1. In0.4375Al0.5625As/In0.5Ga0.5As on InP(001): HSE06 + spin-orbit coupling conduction band offset ΔEc (positive if lower in In0.4375Al0.5625As) -0.584 eV, valence band offset ΔEv (positive if lower in In0.5Ga0.5As) -0.292 eV, computed band gap of In0.4375Al0.5625As 1.53 eV, computed band gap of In0.5Ga0.5As 0.652 eV
2. In0.1875Ga0.8125As/In0.1875Al0.0625Ga0.75As0.75Sb0.25 on GaAs(001): HSE06 + spin-orbit coupling conduction band offset ΔEc (positive if lower in In0.1875Ga0.8125As) 0.136 eV, valence band offset ΔEv (positive if lower in In0.1875Al0.0625Ga0.75As0.75Sb0.25) -0.358 eV, computed band gap of In0.1875Ga0.8125As 1.03 eV, computed band gap of In0.1875Al0.0625Ga0.75As0.75Sb0.25 0.813 eV
3. β-In0.5Ga1.5O3/β-AlIn0.5Ga0.5O3 interface, coherently strained to (010)-oriented β-In0.5Ga1.5O3: a dielectric-dependent hybrid + spin-orbit coupling conduction band offset ΔEc (positive if lower in β-In0.5Ga1.5O3) 0.544 eV, computed band gap of β-In0.5Ga1.5O3 4.40 eV, computed band gap of β-AlIn0.5Ga0.5O3 5.00 eV
4. GaAs/Al0.25Ga0.75As0.75Sb0.25 interface, coherently strained to (001)-oriented GaAs: HSE06 + spin-orbit coupling conduction band offset ΔEc (positive if lower in GaAs) 0.237 eV, valence band offset ΔEv (positive if lower in Al0.25Ga0.75As0.75Sb0.25) -0.276 eV, computed band gap of GaAs 1.30 eV, computed band gap of Al0.25Ga0.75As0.75Sb0.25 1.27 eV
5. KNb0.5Sb0.5O3/CaZrO3 interface, coherently strained to (001)-oriented CaZrO3: a dielectric-dependent hybrid + spin-orbit coupling (remark: this method failed a lab check: barrier for electrons) conduction band offset ΔEc (positive if lower in KNb0.5Sb0.5O3) 1.76 eV
6. β-In0.5Ga1.5O3/β-Al0.25In0.25Ga1.5O3 on β-In0.5Ga1.5O3(001): a dielectric-dependent hybrid + spin-orbit coupling conduction band offset ΔEc (positive if lower in β-In0.5Ga1.5O3) 0.201 eV, computed band gap of β-In0.5Ga1.5O3 4.40 eV, computed band gap of β-Al0.25In0.25Ga1.5O3 4.61 eV
7. Ge0.875Sn0.125/Si0.53125Ge0.46875 interface, coherently strained to (001)-oriented Ge: HSE06 + spin-orbit coupling conduction band offset ΔEc (positive if lower in Ge0.875Sn0.125) -0.295 eV, valence band offset ΔEv (positive if lower in Si0.53125Ge0.46875) 0.557 eV, computed band gap of Si0.53125Ge0.46875 0.646 eV
8. Si0.75Ge0.25/Si0.09375Ge0.90625 interface, coherently strained to (001)-oriented Si0.75Ge0.25: HSE06 + spin-orbit coupling conduction band offset ΔEc (positive if lower in Si0.75Ge0.25) 0.299 eV, valence band offset ΔEv (positive if lower in Si0.09375Ge0.90625) -0.685 eV, computed band gap of Si0.75Ge0.25 1.02 eV, computed band gap of Si0.09375Ge0.90625 0.634 eV
9. AlAs/Al0.125Ga0.875As interface, coherently strained to (001)-oriented GaAs: HSE06 + spin-orbit coupling conduction band offset ΔEc (positive if lower in AlAs) -0.0178 eV, valence band offset ΔEv (positive if lower in Al0.125Ga0.875As) -0.515 eV, computed band gap of AlAs 1.97 eV, computed band gap of Al0.125Ga0.875As 1.44 eV
10. Al0.25Ga0.75As0.375P0.625/GaAs interface, coherently strained to (001)-oriented In0.3125Ga0.6875P: HSE06 + spin-orbit coupling conduction band offset ΔEc (positive if lower in Al0.25Ga0.75As0.375P0.625) -0.124 eV, valence band offset ΔEv (positive if lower in GaAs) -0.458 eV, computed band gap of Al0.25Ga0.75As0.375P0.625 1.96 eV, computed band gap of GaAs 1.38 eV
11. Al0.875Ga0.125N/Al0.4375Ga0.5625N on AlN(10−10): HSE06 + spin-orbit coupling conduction band offset ΔEc (positive if lower in Al0.875Ga0.125N) -0.558 eV, computed band gap of Al0.875Ga0.125N 5.30 eV, computed band gap of Al0.4375Ga0.5625N 4.33 eV
12. SrGeO3/Sr0.5Pb0.5TiO3 on SrTiO3(001): a dielectric-dependent hybrid + spin-orbit coupling (remark: this method failed a lab check: barrier for electrons) conduction band offset ΔEc (positive if lower in SrGeO3) 1.39 eV
13. GaAs0.375P0.625/In0.1875Ga0.8125As on GaAs(001): HSE06 + spin-orbit coupling conduction band offset ΔEc (positive if lower in GaAs0.375P0.625) -0.407 eV, valence band offset ΔEv (positive if lower in In0.1875Ga0.8125As) -0.240 eV, computed band gap of GaAs0.375P0.625 1.68 eV, computed band gap of In0.1875Ga0.8125As 1.03 eV
14. In0.3125Ga0.6875P0.25Sb0.75/InP interface, coherently strained to (001)-oriented InP: HSE06 + spin-orbit coupling conduction band offset ΔEc (positive if lower in In0.3125Ga0.6875P0.25Sb0.75) -0.295 eV, valence band offset ΔEv (positive if lower in InP) 1.10 eV, computed band gap of In0.3125Ga0.6875P0.25Sb0.75 0.581 eV, computed band gap of InP 1.38 eV
15. Ge/ZnSe0.9375Te0.0625 on GaAs(110): HSE06 + spin-orbit coupling (remark: this method failed a lab check: barrier for electrons) conduction band offset ΔEc (positive if lower in Ge) 0.0802 eV
16. InAs/InP interface, coherently strained to (001)-oriented InAs0.5P0.5: HSE06 + spin-orbit coupling conduction band offset ΔEc (positive if lower in InAs) 0.479 eV, valence band offset ΔEv (positive if lower in InP) 0.405 eV, computed band gap of InAs 0.315 eV, computed band gap of InP 1.20 eV [experiment: the interface of InP with InAs: conduction band offset 0.5 eV (InP's edge is the higher)]
17. GaAs/Al0.5625Ga0.4375As0.625Sb0.375 interface, coherently strained to (001)-oriented GaAs: HSE06 + spin-orbit coupling conduction band offset ΔEc (positive if lower in GaAs) 0.267 eV, valence band offset ΔEv (positive if lower in Al0.5625Ga0.4375As0.625Sb0.375) -0.300 eV, computed band gap of GaAs 1.30 eV, computed band gap of Al0.5625Ga0.4375As0.625Sb0.375 1.27 eV
18. Zn0.375Cd0.625Se/Cd0.4375Mg0.5625S0.4375Se0.5625 interface, coherently strained to (001)-oriented InP: HSE06 + spin-orbit coupling conduction band offset ΔEc (positive if lower in Zn0.375Cd0.625Se) 0.453 eV, valence band offset ΔEv (positive if lower in Cd0.4375Mg0.5625S0.4375Se0.5625) 0.663 eV, computed band gap of Zn0.375Cd0.625Se 1.62 eV, computed band gap of Cd0.4375Mg0.5625S0.4375Se0.5625 2.73 eV
19. Al0.1875Ga0.8125As/GaP0.5Sb0.5 on Al0.1875Ga0.8125As(001): HSE06 + spin-orbit coupling conduction band offset ΔEc (positive if lower in Al0.1875Ga0.8125As) 0.226 eV, valence band offset ΔEv (positive if lower in GaP0.5Sb0.5) -0.500 eV, computed band gap of Al0.1875Ga0.8125As 1.53 eV, computed band gap of GaP0.5Sb0.5 1.26 eV
20. Zn0.3125Cd0.6875Te/Zn0.75Cd0.0625Mg0.1875Te interface, coherently strained to (001)-oriented Zn0.375Cd0.625Te: HSE06 + spin-orbit coupling conduction band offset ΔEc (positive if lower in Zn0.3125Cd0.6875Te) 0.351 eV, valence band offset ΔEv (positive if lower in Zn0.75Cd0.0625Mg0.1875Te) 0.0520 eV, computed band gap of Zn0.3125Cd0.6875Te 1.40 eV, computed band gap of Zn0.75Cd0.0625Mg0.1875Te 1.81 eV
21. Al0.25Ga0.75As0.875Sb0.125/In0.3125Al0.6875As interface, coherently strained to (001)-oriented GaAs: HSE06 + spin-orbit coupling conduction band offset ΔEc (positive if lower in Al0.25Ga0.75As0.875Sb0.125) -0.0143 eV, valence band offset ΔEv (positive if lower in In0.3125Al0.6875As) 0.345 eV, computed band gap of Al0.25Ga0.75As0.875Sb0.125 1.42 eV, computed band gap of In0.3125Al0.6875As 1.75 eV
22. MgS0.4375Te0.5625/AlP0.0625Sb0.9375 interface, coherently strained to (110)-oriented InAs: HSE06 + spin-orbit coupling (remark: this method failed a lab check: barrier for electrons) conduction band offset ΔEc (positive if lower in MgS0.4375Te0.5625) 0.0966 eV
23. Zn0.125Cd0.875Se/Cd0.375Mg0.625Se interface, coherently strained to (110)-oriented GaSb: HSE06 + spin-orbit coupling conduction band offset ΔEc (positive if lower in Zn0.125Cd0.875Se) 0.614 eV, valence band offset ΔEv (positive if lower in Cd0.375Mg0.625Se) 0.410 eV, computed band gap of Zn0.125Cd0.875Se 1.40 eV, computed band gap of Cd0.375Mg0.625Se 2.42 eV
24. Zn0.1875Cd0.8125Se/MgS0.875Se0.125 interface, coherently strained to (001)-oriented InP: HSE06 + spin-orbit coupling conduction band offset ΔEc (positive if lower in Zn0.1875Cd0.8125Se) 1.38 eV, valence band offset ΔEv (positive if lower in MgS0.875Se0.125) 1.21 eV, computed band gap of Zn0.1875Cd0.8125Se 1.46 eV, computed band gap of MgS0.875Se0.125 4.05 eV
25. Si0.09375Ge0.90625/Hg0.125Zn0.125Mg0.75S on GaAs(110): HSE06 + spin-orbit coupling (remark: this method failed a lab check: barrier for electrons) conduction band offset ΔEc (positive if lower in Si0.09375Ge0.90625) 0.0699 eV
26. In0.625Ga0.375P/In0.875Al0.125As0.125P0.875 interface, coherently strained to (110)-oriented AlP0.4375Sb0.5625: HSE06 + spin-orbit coupling conduction band offset ΔEc (positive if lower in In0.625Ga0.375P) 0.131 eV, valence band offset ΔEv (positive if lower in In0.875Al0.125As0.125P0.875) 0.0742 eV, computed band gap of In0.625Ga0.375P 1.30 eV, computed band gap of In0.875Al0.125As0.125P0.875 1.50 eV
27. ZnO/Mg0.3125Zn0.6875O on Cd0.125Zn0.875O(0001): HSE06 + spin-orbit coupling conduction band offset ΔEc (positive if lower in ZnO) 0.400 eV, computed band gap of ZnO 2.48 eV, computed band gap of Mg0.3125Zn0.6875O 3.15 eV
28. Si0.65625Ge0.34375/Ge on Si0.5Ge0.5(001): HSE06 + spin-orbit coupling conduction band offset ΔEc (positive if lower in Si0.65625Ge0.34375) 0.379 eV, valence band offset ΔEv (positive if lower in Ge) -0.613 eV, computed band gap of Si0.65625Ge0.34375 0.916 eV, computed band gap of Ge 0.681 eV
29. ZnTe/CdSe0.5Te0.5 on ZnTe(001): HSE06 + spin-orbit coupling conduction band offset ΔEc (positive if lower in ZnTe) -1.11 eV, valence band offset ΔEv (positive if lower in CdSe0.5Te0.5) 0.215 eV, computed band gap of ZnTe 1.99 eV, computed band gap of CdSe0.5Te0.5 1.10 eV
30. In0.625Al0.375Sb/In0.6875Ga0.3125As0.0625Sb0.9375 interface, coherently strained to (001)-oriented In0.625Al0.375Sb: HSE06 + spin-orbit coupling (remark: a layer has next to no gap) conduction band offset ΔEc (positive if lower in In0.625Al0.375Sb) -0.557 eV, valence band offset ΔEv (positive if lower in In0.6875Ga0.3125As0.0625Sb0.9375) -0.154 eV, computed band gap of In0.625Al0.375Sb 0.759 eV, computed band gap of In0.6875Ga0.3125As0.0625Sb0.9375 0.0474 eV
31. AlAs0.75P0.25/Al0.1875Ga0.8125As0.5P0.5 interface, coherently strained to (001)-oriented AlAs0.75P0.25: HSE06 + spin-orbit coupling conduction band offset ΔEc (positive if lower in AlAs0.75P0.25) 0.282 eV, valence band offset ΔEv (positive if lower in Al0.1875Ga0.8125As0.5P0.5) -0.388 eV, computed band gap of AlAs0.75P0.25 2.00 eV, computed band gap of Al0.1875Ga0.8125As0.5P0.5 1.89 eV
32. AlSb/GaAs0.0625Sb0.9375 interface, coherently strained to (001)-oriented InAs: HSE06 + spin-orbit coupling conduction band offset ΔEc (positive if lower in AlSb) -0.464 eV, valence band offset ΔEv (positive if lower in GaAs0.0625Sb0.9375) -0.408 eV, computed band gap of AlSb 1.42 eV, computed band gap of GaAs0.0625Sb0.9375 0.548 eV